First-principles data

Calculations on a substitutional As impurity at the Bi site in BiAgBa (space group P-6m2) (12.5% As substitution) with DFT (PBEsol) yield a DOS within ~0.4 eV of E_F of 0.271 states/eV per atom.
With r2SCAN meta-GGA, we obtain for a substitutional Au impurity at the Pd site (next to 2 In and 10 Pd) in InPd5 (space group R32) (1 out of 20) (remark: doubtful) a DOS within ~0.4 eV of E_F of 0.753 states/eV per atom.
With HSE06 hybrid DFT, we obtain for a substitutional Cu impurity at the Mg site (site 1 of 5) in YMg15 (space group P-6m2) (1 out of 45) a DOS within ~0.4 eV of E_F of 0.388 states/eV per atom.
With r2SCAN meta-GGA, we obtain for a substitutional Ag atom in Au (12.5% Ag substitution) a DOS within ~0.4 eV of E_F of 0.293 states/eV per atom.
Calculations on Ni2MoSi3 (space group Pmc21) with LAK yield a DOS within ~0.4 eV of E_F of 0.240 states/eV per atom.
With r2SCAN meta-GGA, we obtain for a substitutional Sn impurity at the Bi site in BiSr4P2 (space group I-42d) (12.5% Sn substitution) a DOS within ~0.4 eV of E_F of 0.702 states/eV per atom.
With r2SCAN+SOC, we obtain for Ni7Ir3 (space group C2/m) a DOS within ~0.4 eV of E_F of 1.542 states/eV per atom.
Calculations on Re substituting for Mn in Sc3Zr3MnSb2 (space group P-62m) (16.7% Re) with r2SCAN meta-GGA yield a DOS within ~0.4 eV of E_F of 0.849 states/eV per atom, a spin polarization P close to the Fermi level of 26.65 %, a total magnetic moment per cell of 12.87 μ_B and a largest on-site spin moment of 3.216 μ_B.
Calculations on a substitutional Bi impurity at the Si site (next to 3 Co, 5 Hf and 1 Si) in CoHf2Si2 (space group C2/m) (1 out of 12) with DFT (PBEsol) yield a DOS within ~0.4 eV of E_F of 0.581 states/eV per atom.
With v2-sregTM, we obtain for a substitutional As impurity at the Ge site (4-fold site) in AgNi4La2Ge3 (space group C222) (1 out of 9) a DOS within ~0.4 eV of E_F of 0.687 states/eV per atom.
Calculations on Zr2V3Ir (space group P63/mmc) with r2SCAN+SOC yield a DOS within ~0.4 eV of E_F of 0.938 states/eV per atom.
With optB88-vdW, we obtain for V2TaNb2C5 (space group C2/m) a DOS within ~0.4 eV of E_F of 0.415 states/eV per atom.
Calculations on FeRuCaSi2 (space group I-4m2) with HSE06 hybrid DFT (remark: doubtful: the cells may be in different spin or electronic states, so their differences needn't come from the stated change) yield a DOS within ~0.4 eV of E_F of 0.415 states/eV per atom.
With r2SCAN+SOC, we obtain for a neutral Au self-interstitial in Au6Ba2Ge3 (space group P31m) (33-site supercell) a DOS within ~0.4 eV of E_F of 0.355 states/eV per atom.
Calculations on a substitutional Ga impurity at the Ge site (next to 1 C) in ordered Ge2.5Si4.5C (space group Pmm2) (1 out of 20) with r2SCAN+SOC yield a DOS within ~0.4 eV of E_F of 0.075 states/eV per atom.
With r2SCAN+SOC, we obtain for a neutral Mg-on-La antisite (site 1 of 5) in Al3La12Mg (space group P4/mmm) (32-site supercell) a DOS within ~0.4 eV of E_F of 1.125 states/eV per atom.
Calculations on a neutral Ta vacancy in Ta2WRu9 (space group P4/mmm) (48-atom cell) with r2SCAN+SOC yield a DOS within ~0.4 eV of E_F of 1.058 states/eV per atom.
With mBEEF, we obtain for a substitutional As impurity at the Se site (site 4 of 4) in ReMo3Se8 (space group Imm2) (1 out of 16) a DOS within ~0.4 eV of E_F of 0.205 states/eV per atom.
With HSE06 hybrid DFT, we obtain for Y8SiBi3Te4 (space group R-3m) a DOS within ~0.4 eV of E_F of 0.310 states/eV per atom.
With r2SCAN meta-GGA, we obtain for a substitutional Al impurity at the B site in Ni4LaB (space group P-31m) (1 out of 6) a DOS within ~0.4 eV of E_F of 0.577 states/eV per atom.
Calculations on LaZr4Se8 (space group R-3m) with DFT-LDA yield a DOS within ~0.4 eV of E_F of 0.444 states/eV per atom.
Calculations on the neutral Al vacancy (10-fold site) in AlSr (space group Cmcm) (32-site supercell) with HSE06 hybrid DFT yield a DOS within ~0.4 eV of E_F of 0.593 states/eV per atom.
Calculations on a substitutional Pd impurity at the Au site in CuAuZr (space group P-6m2) (11.1% Pd substitution) with DFT (PBEsol) yield a DOS within ~0.4 eV of E_F of 0.646 states/eV per atom.
Calculations on a substitutional O impurity at the N site (next to 2 Hf, 2 Ta and 2 Zr) in ordered Hf0.5Zr1.5TaN3 (space group Cm) (1 out of 18) with r2SCAN meta-GGA yield a DOS within ~0.4 eV of E_F of 0.339 states/eV per atom.
Calculations on VTi7C4 (space group R3m) with DFT-LDA yield a DOS within ~0.4 eV of E_F of 0.647 states/eV per atom.
With DFT (PBEsol), we obtain for AgAu2Pd9 (space group P4/mmm) a DOS within ~0.4 eV of E_F of 1.240 states/eV per atom.
With DFT (PBEsol), we obtain for a neutral Al-on-Y antisite (6-fold site) in Al2Y3 (space group P4/mbm) (30-site supercell) a DOS within ~0.4 eV of E_F of 1.167 states/eV per atom.
Calculations on Al4Ta2C5 (space group C2/m) with rev-vdW-DF2 yield a DOS within ~0.4 eV of E_F of 0.153 states/eV per atom.
Calculations on SnGe14C (space group P3m1) with GAM yield a DOS within ~0.4 eV of E_F of 0.077 states/eV per atom.
With r2SCAN+SOC, we obtain for Nb substituting for V in A15 V3Pt (space group Pm-3n) (1 in 24) a DOS within ~0.4 eV of E_F of 1.137 states/eV per atom.
With vdW-DF-C09, we obtain for a neutral Ga self-interstitial in Ga2Zn6Mg (space group Immm) (27-site supercell) a DOS within ~0.4 eV of E_F of 0.287 states/eV per atom.
With HSE03, we obtain for Ga5CoEr (space group P4/mmm) a DOS within ~0.4 eV of E_F of 0.553 states/eV per atom, a spin polarization P close to the Fermi level of -57.28 % and a largest on-site spin moment of 2.550 μ_B.